Computed values

monoclinic C6H13O3PSe [Cc] by r²SCAN+rVV10 -> carbon 2p occupation number per atom 3.0, centre of gravity of the occupied C 2p states with respect to the top of the valence band -4.50 eV, hydrogen 1s occupation number per atom 0.7, centre of gravity of the occupied H 1s states with respect to the top of the valence band -4.83 eV, phosphorus 3p occupation number per atom 1.4, centre of gravity of the occupied P 3p states with respect to the top of the valence band -5.67 eV
monoclinic K1 O4 Pu1 [C2/c] by r²SCAN+U -> energy above the ground-state hull 54 meV atom⁻¹, mass density 6.02 g/cm^3
SrPdTe [P63/mmc] by r²SCAN+rVV10 -> average electron effective mass 0.06 m_e
monoclinic B2 Fe2 Ta1 [P2_1/m] by DFT-r2SCAN -> cell volume per atom 9.9 Å3/atom
orthorhombic Ba3 Ca1 Sn3 [Cmcm] by DFT-r2SCAN -> distance between nearest tin atoms 3.04 angstrom, shortest Ca–Sn distance 3.32 angstrom, shortest Ba–Sn distance 3.62 angstrom
monoclinic F1 O1 Rh1 [P2_1] by DFT-r2SCAN -> logarithmic volume derivative of the magnetic moment 0.71, bulk modulus under hydrostatic loading 139 GPa
monoclinic Ag2 Br8 Ca1 Ce1 [P2/m] by r²SCAN+rVV10 -> energy above the ground-state hull 37 meV atom⁻¹, cohesion energy 3.48 eV/atom, mass density 4.68 g/cm^3
tetragonal Ag3 Mg1 Sc2 [P4/mmm] by DFT-r2SCAN (remark: metallic, and in good metals electrons carry most of the heat) -> B/G 2.53, compressional wave velocity 4.42 km s⁻¹, vt 2.25 km s⁻¹, Debye velocity 2.52 km s⁻¹, TD 280 K, minimum lattice contribution to the thermal conductivity 0.69 W/mK
monoclinic Co3 Ni1 Se8 [C2/m] by r²SCAN+rVV10 -> 400–700 nm absorption cross section per volume of a sphere in water in the small-particle limit 17 μm²/μm³, 700–1350 nm absorption cross section per volume of a sphere in water in the small-particle limit 6.0 μm²/μm³
tetragonal B1 Pd3 Sr1 [I4mm] by DFT-r2SCAN -> Sr 4d partial density of states at the Fermi level per eV per Sr atom 0.21, Pd 4d partial density of states at the Fermi level per eV per Pd atom 0.17, B 2p partial density of states at the Fermi level per eV per B atom 0.63
monoclinic RbH2PO4 [P2_1/c] by DFT-r2SCAN -> hole mass mh at 4 degrees from [101] 8.4 m_e, hole mass mh at 18 degrees from [10−1] 11 m_e, b-axis hole mass mh,b 15 m_e
rhombohedral As1 Cl6 Na1 Tl2 [R-3] by r²SCAN+rVV10 -> chlorine 3p occupation number per atom 5.4, centre of gravity of the occupied Cl 3p states with respect to the top of the valence band -1.97 eV
trigonal Ca1 O8 P2 Pt1 [P-3] by DFT-r2SCAN -> atomization energy per atom with SOC 5.21 eV/atom
cubic Cu1 Ga1 Y2 [Fm-3m] by DFT-r2SCAN -> unscreened Drude plasma frequency ħω_p 3.10 eV, lowest plasmon energy 13.09 eV, solar absorptivity of the opaque material 48 %, daylight transmission at 10 nm thickness 29 %, mean imaginary part of the interband dielectric function from 800 to 2500 nm 30
Sr6TiO8 [Fm-3m] by r²SCAN shifted to the HSE06 gap -> long-wavelength limit of the optical refractive index n∞ 1.87, high-frequency dielectric constant 3.49, refractive index n (λ = 589 nm) 1.91, V-number 27, direct absorption onset at α = 1 μm⁻¹ 4.78 eV, calculated blueshift of the absorption onset from the bandgap 0.04 eV
rhombohedral Mn4 Sb1 Se8 [R-3m] by DFT-r2SCAN -> electronic density of states at the Fermi level N(EF) 0.28 per eV per atom
orthorhombic Nb3 Zr1 [Immm] by DFT-r2SCAN -> real relative permittivity (n² − k²) at 633 nm -6.7, imaginary part of the relative permittivity at 633 nm 14
tetragonal Al1 Zn1 Zr2 [P4/mmm] by DFT-r2SCAN -> modulus of rigidity (G) 26.3 GPa, E-modulus 73.0 GPa, Poisson ratio 0.39, mass density 6.09 g/cm^3, bulk modulus under hydrostatic loading 109 GPa, elastic anisotropy (universal index) 45
Pd3Ga2S2 [R-3m] by DFT-r2SCAN -> modulus of rigidity (G) 28.5 GPa, E-modulus 76.8 GPa, Poisson ratio 0.35, mass density 7.27 g/cm^3, bulk modulus under hydrostatic loading 84.6 GPa, elastic anisotropy (universal index) 0.79
rhombohedral Pb4CmF11 [R3m] by DFT-HSE06 -> calculated smallest direct band-gap energy Eg,dir 5.91 eV, calculated band gap with SOC 4.66 eV
triclinic Al2 Ru3 Si3 [P-1] by DFT-r2SCAN -> pressure derivative of the band gap 2.7 meV/GPa, calculated slope of Eg versus the natural logarithm of volume -0.53 eV, calculated volume deformation potential of the minimum direct band gap -0.53 eV, bulk modulus under hydrostatic loading 198 GPa
hexagonal Ni2 Sn1 Ta1 [P6_3/mmc] by DFT-r2SCAN -> nickel electric field gradient (Vzz) -0.58 ×10²¹ V/m², Ni quadrupolar asymmetry parameter ηQ 0.00, absolute value of eQV_zz/h at the nickel nucleus 2.27 MHz, position of the highest-frequency peak in the nickel NQR spectrum 1.13 MHz, tantalum electric field gradient (Vzz) -17.1 ×10²¹ V/m², Ta quadrupolar asymmetry parameter ηQ 0.00
C12H8N2O4Pd [P21/c] by r²SCAN+rVV10 -> shortest H–C distance 1.08 angstrom, shortest C–O distance 1.23 angstrom, shortest N–C distance 1.33 angstrom, shortest N–Pd distance 1.99 angstrom
monoclinic Ba1 N3 W1 [P2_1/c] by DFT-r2SCAN -> energy spacing of the two uppermost valence bands 0.00 eV
monoclinic Bi1 S4 Si1 Tl1 [P2_1/c] by r²SCAN+rVV10 -> average QTAIM charge of Tl 0.69 e, average QTAIM charge of Bi 1.42 e, average QTAIM charge of Si 2.69 e, average QTAIM charge of S -1.20 e
orthorhombic Ag1 Ir5 Sc6 [Immm] by DFT-r2SCAN -> 400–700 nm absorption cross section per volume of a sphere in water in the small-particle limit 23 μm²/μm³, 700–1350 nm absorption cross section per volume of a sphere in water in the small-particle limit 4.3 μm²/μm³
orthorhombic Ag1 Cl2 F6 Os1 [Cmmm] by r²SCAN+rVV10 -> energy above the ground-state hull 47 meV atom⁻¹, cohesion energy 3.45 eV/atom, mass density 4.20 g/cm^3, DFT+SOC formation energy -1.477 eV/atom
orthorhombic Au5 Si3 Sr2 [Ibam] by DFT-r2SCAN -> 400–700 nm absorption cross section per volume of a sphere in water in the small-particle limit 26 μm²/μm³, 700–1350 nm absorption cross section per volume of a sphere in water in the small-particle limit 5.2 μm²/μm³
trigonal At1 O6 Rh1 Sr1 [P312] by DFT-r2SCAN -> average QTAIM charge of Sr 1.71 e, average QTAIM charge of Rh 1.62 e, average QTAIM charge of At 3.00 e, average QTAIM charge of O -1.06 e
triclinic F6 O2 Rb2 [P1] by DFT-r2SCAN -> rubidium 4p occupation number per atom 6.0, centre of gravity of the occupied Rb 4p states with respect to the top of the valence band -7.18 eV, oxygen 2p occupation number per atom 3.4, centre of gravity of the occupied O 2p states with respect to the top of the valence band -6.82 eV, fluorine 2p occupation number per atom 5.4, centre of gravity of the occupied F 2p states with respect to the top of the valence band -1.72 eV
CsHoGeSe3 [P21/m] by r²SCAN+rVV10 -> shortest Ge–Se distance 2.44 angstrom, shortest Ho–Se distance 2.80 angstrom, shortest Cs–Se distance 3.58 angstrom
CaCrAl11 [C2/m] by DFT-r2SCAN -> absolute value of eQV_zz/h at the chromium nucleus 4.62 MHz, position of the highest-frequency peak in the chromium NQR spectrum 2.36 MHz